Calculated properties

* the reaction HiPr-amd* → iPr-amd* + H* on Al-terminated Ni2Al3(10-11), HiPr-amd: N,N'-diisopropylacetamidine, iPr-amd: N,N'-diisopropylacetamidinate: optB88-vdW//rev-vdW-DF2 (remark: the same calculation in rev-vdW-DF2 missed its lab check) activation barrier relative to the adsorbed reactant 1.03 eV, E<sub>TS</sub> − E(gas-phase reactant) -1.39 eV
* gaseous Ru(EtCp)Me, name: (ethylcyclopentadienyl)(methyl)ruthenium: G0W0@ωB97X-D3(BJ)//ωB97X-D3(BJ) (remark: not checked against measurements) binding energy of occupied level 13, counted from the highest, with levels of like energy grouped 15.4 eV, binding energy of occupied level 14, counted from the highest, with levels of like energy grouped 16.9 eV, binding energy of occupied level 15, counted from the highest, with levels of like energy grouped 17.9 eV, binding energy of occupied level 16, counted from the highest, with levels of like energy grouped 18.2 eV, binding energy of occupied level 17, counted from the highest, with levels of like energy grouped 20.5 eV, binding energy of occupied level 18, counted from the highest, with levels of like energy grouped 22.6 eV
* amorphous InGaZnO<sub>4</sub> surface with 6.9 OH groups per nm², band of the antisymmetric deformation of SiH3 bonded to O (the lower in wavenumber of 2 such; one mode per cell) at the reacting site before the step O-SiH3* + H2O → O-SiH2(OH)* + H2 (earlier: SiH3(NiPr2) binds at O-H and loses NiPr2 as HNiPr2), 1.2 nm² cell: rev-vdW-DF2 (remark: such values missed their lab check in r2SCAN+rVV10; one small patch, and a learned potential made the glass) harmonic frequency ω 910 cm^-1
* 4H-silicon carbide, Si<sub>C</sub>-O<sub>i</sub> associate, on the hexagonal site of C, net spin 0 μB at charge +2 and 1 μB at charge +1, in a metastable form at charge +1: HISS (remark: one charge is never the lowest (negative U); such values missed their lab check) E<sub>em</sub> for electron capture at q = +2 (vertical, if radiative) 0.73 eV, vertical photoionization energy for electron emission from charge state +1 3.17 eV, vertical luminescence energy for valence-band hole capture, initial defect charge +1 0.51 eV, vertical valence-band-to-defect transition energy, initial charge +2 2.95 eV
* Hf–N bond cleavage in Hf(OH)<sub>3</sub>-NH<sub>2</sub> (a cluster model of an oxidized hafnium nitride surface) by HF<sub>2</sub>⁻ in aqueous solution, 3 further explicit waters, etchant at 1 mol/L, a path on which the metal first binds the new group: PBE0-D3(BJ)/SMD//B3LYP-D4 (remark: this method missed its lab check; includes the metal's uptake of water; the metal may hold too few waters) free energy of the pre-reaction complex with respect to the isolated reactants at 25 °C -98.0 kJ/mol, free energy of the Hf–F bond-forming transition state TS1 relative to the isolated reactants at 25 °C -61.0 kJ/mol, relative Gibbs energy of intermediate 1 (bond intact, new group other than H2O on the metal center, 25 °C, separated reactants = 0) -135.0 kJ/mol, Gibbs energy of the Hf–F bond-forming transition state (TS2) at 25 °C measured from the reactants at infinite separation -100.4 kJ/mol, Gibbs free energy change at 25 °C from the separated reactants to the second intermediate, with the bond intact and a new non-water ligand on the metal center -164.8 kJ/mol, ΔG‡ for Hf-N bond cleavage via TS3 measured from the separated reactants at 25 °C -114.0 kJ/mol
* antipolar orthorhombic (Pbca) Hf<sub>0.5</sub>Zr<sub>0.5</sub>O<sub>2</sub> doped with 12.5 cat.% Ga, charge-compensated by oxygen vacancies on 3.12% of the O sites, clamped to the polar phase's (001) plane at +2% biaxial strain, in its own lowest orientation, one quasi-random Hf14Zr14Ga4O62 cell: r²SCAN+rVV10 O effective coordination number 3.3, mean bond length around O 2.127 Å
* Ir(111), with a quarter layer of O in fcc hollows (2×2), gain peak (mostly the antisymmetric C-H stretch of CH3 bonded to Pt; the lower in wavenumber of 2 such) in the infrared difference spectrum (after less before, reacting groups only, field normal to the surface, 20 cm-1 line width) of the step Pt(MeCp)Me3 → C9H15Pt* + H* (Pt(MeCp)Me3 dissociates at a C-H bond of the ring's methyl), 1.0 nm² cell: r²SCAN+rVV10 (remark: not checked against measurements; the product may have lower forms) increase in infrared intensity per cell (equivalent single line of the same height) 18 km/mol
* ZnEt2 adsorbed on GaAs(100)-(2×2), ending in As-S pairs, coverage 0.78 per nm², intact: r²SCAN+rVV10 (remark: at best metastable, as a reacted form is lower in r2SCAN+rVV10) shortest nonbonded Zn···As distance between adsorbate Zn and surface As 3.12 Å, largest adsorption-induced change in Zn-C bond length 0.015 Å